At the optB88-vdW//rev-vdW-DF2 level, HI/Ir(111) with 1.9 EtCp nm⁻² preadsorbed (supercell area of 1.61 nm²) (remark: the same calculation in rev-vdW-DF2 missed its lab check on clean surfaces; an adsorbed state may be short-lived; the clean surface was searched harder than the layer; the clean surface's cell may differ in width; it binds differently on the clean surface) shows an adsorption energy penalty vs. the clean surface (positive = weaker binding) of 0.16 eV.
At the transition-state theory with Eckart tunneling on r2SCAN-D4//ωB97X-D3(BJ) level, the gas-phase protolysis RuH(O)F3 + H2 → RuH2(O)F2 + HF (remark: the same calculation in ωB97M-V missed its lab check on rates; a species has a lower, rearranged form) shows a base-10 logarithm of the limiting high-pressure rate constant k_∞ in cm³ molecule⁻¹ s⁻¹ at 100 °C of -25.4, a base-10 logarithm of the limiting high-pressure rate constant k_∞ in cm³ molecule⁻¹ s⁻¹ at 200 °C of -22.6, a base-10 logarithm of the limiting high-pressure rate constant k_∞ in cm³ molecule⁻¹ s⁻¹ at 300 °C of -20.8 and a base-10 logarithm of the limiting high-pressure rate constant k_∞ in cm³ molecule⁻¹ s⁻¹ at 400 °C of -19.4.
At the DFT (r2SCAN) level, an O atom (bonded to 3 In; 3.71 Å from the defect) at interstitial H (charge -1; as a hydroxyl; nearest metals Zn at 2.4 Å, Zn at 2.7 Å, In at 2.7 Å, In at 2.9 Å and In at 2.9 Å) in amorphous In-Ga-Zn oxide (In:Ga:Zn = 3:1:1) (remark: such values missed their lab check; a learned potential made the glass; metals trap two of the electrons, and in HSE06 such forms are almost never as stable as charge +1; includes a lasting rearrangement of the glass) shows a ¹⁷O quadrupole coupling constant (C_Q) of 6.21 MHz and an asymmetry parameter of the nuclear quadrupole interaction of 0.22.
According to RPBE//r2SCAN+rVV10, the reaction O-H* + O-GaCl2* → (O)2GaCl* + HCl (later ligand exchange; following O-H* + GaCl3 → O-GaCl2* + HCl; the grafted Ga is bonded to one O and one OH of the surface) on amorphous SiO2 with 4.1 OH per nm² (1.45 nm² cell) (remark: not checked against measurements; one patch of a glass that a learned potential made; other bonds change too) has a ΔE_rxn (to separated products) of 1.30 eV, a ΔE_r to the adsorbed state, before desorption of 1.06 eV and a desorption energy of the gaseous byproduct of 0.24 eV.
At the DFT (r2SCAN) level, an O atom (bonded to 4 In; 3.99 Å from the defect) at interstitial H (charge -1; as H on metal; nearest metals In at 1.9 Å, In at 2.0 Å, In at 2.8 Å, Zn at 3.0 Å and In at 3.2 Å) in amorphous In-Zn oxide (In:Zn = 5:1) (remark: not checked against measurements; a learned potential made the glass; usually not the lowest form at this charge; includes a lasting rearrangement of the glass; without the cell's charged background, about 0.2 eV higher per unit of positive charge; with the core hole its sign may differ) shows an initial-state O 1s binding energy relative to the average for oxygen in the defect-free film of -0.39 eV and an initial-state O 1s core-level shift (CLS) from the same atom's binding energy in the pristine structure of -0.23 eV.
According to PBE0-D3(BJ)/SMD//B3LYP-D4 with no outer waters, the aqueous conversion of [Ta(C6H12NO3)(OH)2] (distorted octahedral, singlet, ligand bound by 3 alcohol O and 1 amine N) to [Ta(C6H12NO3)(OH)2(H2O)] (pentagonal bipyramidal, singlet, ligand bound by 3 alcohol O and 1 amine N) (balanced by liquid water; ligand, in any protonation state: triethanolamine) (remark: not checked against measurements) has a standard Gibbs free energy change at 25 °C of 31.2 kJ/mol.
According to r2SCAN+rVV10, the reaction OH* → O* + H* (ligand's decomposition on a metal; following H2O → OH* + H) on clean Ta(110) (1.23 nm² supercell) has a d(O–H) at the TS (bond cleaved) of 1.15 Å and a lower bound on the imaginary frequency of the transition state of 1075 cm⁻¹.
According to HSE06 on r2SCAN geometries, an O atom (neighbours Zn at 1.92 Å (which has 3 O), Zn at 1.95 Å (4 O), Zn at 1.97 Å (4 O), Zn at 2.10 Å (4 O); 2.84 Å from the defect) at an O vacancy holding one H (charge 0; as H on metal; the missing O was bonded to 4 Zn; nearest metals Zn at 1.5 Å, Zn at 1.6 Å, Zn at 1.8 Å, Zn at 2.4 Å and Zn at 3.5 Å) in a-GaZnO (Ga:Zn = 1:2) (remark: not checked against measurements; a learned potential made the glass; this form is never the stable one in HSE06) has a ¹⁷O a_iso of -45.3 MHz, a smallest-magnitude principal component of the oxygen-17 hyperfine interaction of -34.4 MHz, an intermediate-magnitude ¹⁷O A-tensor principal component of -34.8 MHz and a principal value of A(¹⁷O) with the largest magnitude of -66.8 MHz.